crystal & space group & case & method & result & measured \\
\hline
cubic perovskite SrNbO$_{3}$ & Pm$\bar{3}$m & - & DFT (PBE) & lattice parameter a 4.062 Å; crystal density 5.661 g/cm3; nearest-neighbor distance averaged over all atoms 2.199 Å; shortest bond length from O to its first coordination sphere 2.031 Å; maximum distance from O to its first-shell neighbors 2.031 Å & a = 4.023 Å (cubic perovskite) \\
GaAlB$_{2}$N$_{4}$ & Cm & Cm ordering, 46% unlike pairs & DFT (PBEsol) & lattice parameter a 10.68 Å; unit-cell edge length b 2.862 Å; unit-cell edge length c 4.945 Å; crystal density 4.321 g/cm3; nearest-neighbor distance averaged over all atoms 1.645 Å & - \\
GeSi$_{4}$C$_{4}$Sn & Imm2 & - & DFT (PBE) & lattice parameter a 3.122 Å; unit-cell edge length b 18.04 Å; unit-cell edge length c 4.652 Å; crystal density 4.458 g/cm3; nearest-neighbor distance averaged over all atoms 1.991 Å; shortest bond length from C to its first coordination sphere 1.878 Å & - \\
BaCaF4 & P4/mmm & - & DFT (r2SCAN) & lattice parameter a 4.073 Å; unit-cell edge length c 5.962 Å; crystal density 4.255 g/cm3; nearest-neighbor distance averaged over all atoms 2.464 Å; shortest bond length from F to its first coordination sphere 2.433 Å; maximum distance from F to its first-shell neighbors 2.880 Å & - \\
Pb$_{4}$HfZrSn$_{2}$O$_{12}$ & Amm2 & biaxial ε$_{∥}$ = -0.5%, (100) plane & DFT (PBEsol) & lattice parameter a 8.188 Å; unit-cell edge length b 8.163 Å; unit-cell edge length c 8.315 Å; crystal density 9.130 g/cm3; nearest-neighbor distance averaged over all atoms 2.125 Å; shortest bond length from O to its first coordination sphere 1.975 Å & - \\
ScIn$_{3}$O$_{6}$ & R3 & uniaxial strain ε = -3% along [0001] & DFT (PBEsol) & lattice parameter a 5.508 Å; unit-cell edge length c 14.07 Å; crystal density 6.542 g/cm3; nearest-neighbor distance averaged over all atoms 2.100 Å; shortest bond length from In to its first coordination sphere 2.122 Å; maximum distance from In to its first-shell neighbors 2.267 Å & - \\
Sr2ZrTiO6 & Amm2 & - & DFT (PBE) & lattice parameter a 8.019 Å; unit-cell edge length b 5.800 Å; unit-cell edge length c 5.877 Å; crystal density 4.986 g/cm3; nearest-neighbor distance averaged over all atoms 2.078 Å & - \\
Mg$_{5}$Zn$_{2}$O$_{7}$ & C2/m & biaxial ε$_{∥}$ = +3%, (100) plane & DFT (PBE) & lattice parameter a 12.96 Å; unit-cell edge length b 3.114 Å; unit-cell edge length c 7.627 Å; crystal density 4.242 g/cm3; nearest-neighbor distance averaged over all atoms 2.111 Å; shortest bond length from O to its first coordination sphere 2.091 Å & - \\
Pb$_{3}$S$_{2}$Se & I4/mmm & biaxial ε$_{∥}$ = +0.8%, (001) plane & DFT (PBE) & lattice parameter a 4.335 Å; unit-cell edge length c 18.19 Å; crystal density 7.426 g/cm3; nearest-neighbor distance averaged over all atoms 2.994 Å; shortest bond length from Se to its first coordination sphere 3.066 Å; maximum distance from Se to its first-shell neighbors 3.095 Å & - \\
In$_{5}$GaTe$_{2}$Se$_{4}$ & P3m1 & - & PBE+D3(BJ) & lattice parameter a 4.094 Å; unit-cell edge length c 25.02 Å; crystal density 5.556 g/cm3; nearest-neighbor distance averaged over all atoms 2.697 Å; shortest bond length from Ga to its first coordination sphere 2.580 Å; maximum distance from Ga to its first-shell neighbors 2.635 Å & - \\
TiHf$_{2}$NbC$_{4}$ & C2/m & biaxial ε$_{∥}$ = +1.6%, (100) plane & DFT (r2SCAN) & lattice parameter a 10.54 Å; unit-cell edge length b 3.251 Å; unit-cell edge length c 5.627 Å; crystal density 9.553 g/cm3; nearest-neighbor distance averaged over all atoms 2.259 Å; shortest bond length from Hf to its first coordination sphere 2.290 Å & - \\
Hf3ZrO8 & P2/m & at 3 GPa & DFT (PBE) & lattice parameter a 4.842 Å; unit-cell edge length b 3.226 Å; unit-cell edge length c 9.688 Å; crystal density 8.282 g/cm3; nearest-neighbor distance averaged over all atoms 2.086 Å; average of the 6 shortest interatomic distances from the Zr site 2.104 Å & - \\